Si$_{3}$N$_{4}$ on polar Al$_{0.25}$Ga$_{0.75}$N surfaces, N atom (bonded to 2 Si at 1.64 to 1.65 Å with an angle of 151°; 3.8 Å from the defect's centre; 1.7 Å into the amorphous Si3N4 from the interface at the N face (000-1) of Al0.25Ga0.75N) at an N vacancy (charge -1; 1.4 Å into the amorphous Si3N4 from the interface at the N face (000-1) of Al0.25Ga0.75N) in a stack by HSE06 ΔSCF (remark: atoms' shifts narrowly missed their lab check; one small model of the interface; includes this model's interface dipole) → N 1s binding energy minus its average over interior sites of the Al$_{0.25}$Ga$_{0.75}$N without the defect -2.06 eV
anatase TiO$_{2}$(001) surface hydroxylated with 4.7 singly coordinated (terminal) OH per nm², reaction O-TiCl3* + H2O → O-TiCl2(OH)* + HCl (co-reactant's ligand exchange; following O-H* + TiCl4 → O-TiCl3* + HCl; the grafted Ti is bonded to one O and one OH of the surface), 1.28 nm² cell by r2SCAN+rVV10 (remark: this method missed its lab check on barriers; a higher saddle may lie on the way; the barrier may be largely the molecule's release from another site) → activation energy from the adsorbed state 0.94 eV, apparent activation energy (TS relative to the separated reactants) -0.07 eV
Cu in Fm-3m, interstitial O, in the lowest form on its migration path by RPBE (remark: the same calculation in PBEsol missed its lab check) → relaxation volume 12.4 Å^3
cleavage of adsorbed TiNCl into adsorbed TiCl and one N adatom on the (N,Ti)-terminated (100) face of TiN by RPBE//rev-vdW-DF2 → activation energy from the adsorbed reactant 3.27 eV
clean C54 TiSi$_{2}$(001) surface, F atom (in F3S; bonded to S; F-S 1.59 Å; one of 2 alike) of reacted SF6 (split into F3S (on Si) and 3 × F (on Ti)), coverage 0.64 per nm² by PBEsol ΔSCF on r2SCAN+rVV10 geometries (remark: not checked against measurements; the thin slab distorts; the surface is metastable, as it has a lower form; other products may be lower) → F 1s BE shift (after adding the work function of the surface without adsorbates, reference: F attached to S in SF$_{6}$ vapor) -4.63 eV
gas-phase ion-pair formation e⁻ + InMe2Br → InMe2⁺ + Br⁻ + e⁻ by ωB97M-V//ωB97X-D3(BJ) (remark: not checked against measurements) → thermochemical threshold E$_{th}$(0 K) 6.35 eV
a-Al$_{2}$O$_{3}$-coated a-InGaZnO$_{4}$, O vacancy with added 2 H (charge +4; 1.8 Å into the amorphous InGaZnO4 from the interface; nearest its centre are O at 1.1 Å, H at 1.3 Å and Ga at 1.3 Å) in a stack by PBEsol on HSE06 geometries (remark: atoms' shifts narrowly missed their lab check; one small model of the interface; includes a wider rearrangement of the stack; atoms move off their sites; the passivant doesn't stay bonded at the defect; the defect has rebonded away from its first site) → Ga 2p ΔBE due to the defect (initial state, single atom, r = 3.5 Å from the defect centre) 1.01 eV, Zn 2p ΔBE due to the defect (initial state, single atom, r = 3.9 Å from the defect centre) 0.77 eV, O 1s ΔBE due to the defect (initial state, single atom, r = 4.1 Å from the defect centre) 1.13 eV, Ga 2p ΔBE due to the defect (initial state, single atom, r = 4.2 Å from the defect centre) 1.16 eV, O 1s ΔBE due to the defect (initial state, single atom, r = 4.4 Å from the defect centre) 0.80 eV, Ga 2p ΔBE due to the defect (initial state, single atom, r = 4.6 Å from the defect centre) 0.65 eV
cubic CeO$_{2}$ in Fm$\bar{3}$m, fluorite-type structure, in tension along [110], other stresses relaxed by r2SCAN meta-GGA (remark: past the first instability in r2SCAN) → lateral strain in the [001] direction at 15% elongation -1.3 %, lateral strain in the [001] direction at 17.5% elongation -1.4 %, lateral strain in the [001] direction at 20% elongation -1.4 %, lateral strain in the [001] direction at 22.5% elongation -1.5 %, lateral strain in the [001] direction at 25% elongation -1.4 %, lateral strain in the [001] direction at 27.5% elongation -1.3 %